DFT (LDA) gives BaCa2ZnO4 (#65) (remark: doubtful: the cell and its end members may not have kept one structure) a Ca3ZnO4–Ba3ZnO4 mixing energy (Cmmm endmembers as reference) of 42.82 meV per atom.